At the LAK on r²SCAN geometries level, an O atom (bonded to 1 In, 1 Ga and 2 Zn; 2.90 Å from the defect) (the lower in coupling of 2 such) at interstitial H (charge -1; as H on metal; nearest metals Zn at 1.7 Å, Zn at 1.7 Å, Zn at 2.6 Å, Zn at 2.8 Å and Zn at 3.3 Å) in a-InGaZnO4 (remark: such values missed their lab check; a learned potential made the glass; usually not the lowest form at this charge; includes a lasting rearrangement of the glass) shows a ¹⁷O C_Q of -2.29 MHz. According to r2SCAN meta-GGA, an O atom (bonded to 2 In and 1 Zn; to 2 In and 2 Zn without the defect; 2.28 Å from the defect) at an O vacancy holding one H (charge +1; as H on metal; the missing O was bonded to 1 In, 1 Ga and 1 Zn; nearest metals Zn at 1.8 Å, Ga at 2.0 Å, In at 2.7 Å, Zn at 3.3 Å and Zn at 3.4 Å) in amorphous oxide with a metal composition of In:Ga:Zn = 5:1:6 (remark: such values missed their lab check; a learned potential made the glass) has a ¹⁷O C_Q of 5.02 MHz and an EFG asymmetry parameter η of 0.62. At the r2SCAN meta-GGA level, an O atom (bonded to 4 Ga; 2.53 Å from the defect) at interstitial H (charge -1; as H on metal; nearest metals Ga at 1.6 Å, Ga at 1.7 Å, Ga at 2.9 Å, Ga at 3.1 Å and Ga at 3.2 Å) in amorphous oxide with a metal composition of In:Ga:Zn = 1:4:1 (remark: such values missed their lab check; a learned potential made the glass; usually not the lowest form at this charge) shows a ¹⁷O C_Q of 3.78 MHz and an EFG asymmetry parameter η of 0.42. At the r2SCAN meta-GGA level, an O atom (of a hydroxyl; neighbours Zn at 2.01 Å (which has 5 O), Zn at 2.04 Å (4 O), Zn at 2.08 Å (5 O); H at 1.007 Å; 1.01 Å from the defect) at interstitial H (charge +1; as a hydroxyl; nearest metals Zn at 2.3 Å, Zn at 2.3 Å, Zn at 2.5 Å, In at 2.6 Å and In at 2.7 Å) in amorphous In-Ga-Zn oxide (In:Ga:Zn = 3:1:2) (remark: such values missed their lab check; a learned potential made the glass) shows a ¹⁷O C_Q of -3.61 MHz and an EFG asymmetry parameter η of 0.85.